DFT results

HSE06 hybrid DFT run on Ti6NbV2Zn3 (space group Cmmm) finished: average DOS within approximately ±0.4 eV of the Fermi level = 0.918 states/eV per atom, highest phonon frequency at q = 0 for the cell used in the calculation = 287.7 1/cm, energy relative to the composition-weighted average of Ti2VZn and Ti2NbZn in their P4/mmm forms = 9.919 meV per atom